compound	space group	case	theory	remark	result
α-cristobalite SiO2(101) with a single-silanol density of 4.9 nm⁻²	-	band of the Si-O stretch of O bonded to Hf and Si (one mode per cell) at the reacting site after the step O-H* + HfCp2Me2 → O-Hf(C5H5)2Me* + CH4, 1.6 nm² surface cell	DFT-PBEsol	such values missed their lab check in r2SCAN+rVV10; the product may have lower forms	band position (harmonic approximation) 1013 cm⁻¹
baddeleyite (O2Zr)	-	niobium-for-zirconium substitution neighboring a chlorine-for-oxygen substitution, charge +1, spin 1/2, on the O site with 3 Zr at a mean 2.09 Å, about C1 symmetry, nucleus: Zr with 7 O at 2.05 to 2.26 Å, 3.48 Å from the atom with the most spin	r2SCAN on HSE06 geometries	not checked against measurements	⁹¹Zr nuclear quadrupole coupling constant (NQCC) -21.9 MHz
ferroelectric o-phase (Pca21) Hf0.5Zr0.5O2 (001) layer between two grounded W (110) contacts	-	8 cation monolayers, ordered alloy, bcc W epitaxially strained to the film, abrupt interfaces, single domain, cubic fluorite reference for P, N added at the top interface (added atoms per outermost cation = 1/2)	TASK on r2SCAN+rVV10 geometries	not checked against measurements; such voltages were far off in lab checks, mostly with the wrong sign	internal bias voltage at zero displacement field (top minus bottom electron barrier height) 0.06 V
an O vacancy with 2 N in place of 2 O beside it near the interface of SiO2 on the polar faces of GaN	-	0.7 Å into the amorphous SiO2 from interface 1, the Ga face, (0001), of GaN against SiO2	DFT-r2SCAN	one site in one model; the defect moves or rebonds away from this site; includes a wider rearrangement of the stack; the same calculation in HSE06 missed its lab check	E(+1/0) − E_V, with E_V of GaN 0.65 eV
monoclinic HfO2	P21/c	Zr on Hf's site next to interstitial Cu, charge -1	DFT-r2SCAN	such values missed their lab check	initial-state O 1s core-level binding energy shift relative to the pristine crystal for an atom 3.1 Å from the defect center -0.30 eV; initial-state O 1s core-level binding energy shift relative to the pristine crystal for an atom 3.2 Å from the defect center 0.44 eV; initial-state O 1s core-level shift (CLS) in binding energy vs. pristine bulk, mean over 2 atoms 3.4 Å from the defect centre -0.28 eV; initial-state O 1s core-level binding energy shift relative to the pristine crystal for an atom 3.5 Å from the defect center -0.14 eV; initial-state O 1s core-level binding energy shift relative to the pristine crystal for an atom 4.6 Å from the defect center -0.41 eV
N replacing O near the interface between an Al2O3 overlayer and GaN(0001)	-	1.8 Å into the amorphous Al2O3 from interface 2, the N face, (000-1), of GaN against Al2O3, at a site bonded to 3 Al, Fermi level at the VBM of GaN, against N2 molecules and O2 molecules	DFT-HSE06	one site in one model; a lower electronic state wasn't relaxed; includes a wider rearrangement of the stack; not checked against measurements	E^f (q = +3) 4.46 eV
reaction HfCpCl3(g) + (CH3)3CNH2(g) → HfN(s) + CH3C(CH2)CH3(g) + 5/2 C2H2(g) + 3 HCl(g)	-	-	rev-vdW-DF2	this method missed its lab check, putting depositions too far uphill	electronic energy change of the reaction, ΔE 8.67 eV; free energy of reaction, ΔG_r, at 200 °C and a partial pressure of 1 bar for each gas 4.84 eV; free energy of reaction, ΔG_r, at 300 °C and a partial pressure of 1 bar for each gas 4.17 eV; free energy of reaction, ΔG_r, at 400 °C and a partial pressure of 1 bar for each gas 3.50 eV
zircon-type O4SiZr	-	cerium-for-silicon substitution	DD-RSH-CAM	a charge may not be stable; a further charge may be stable; not checked against measurements	minimum stable charge state -3 e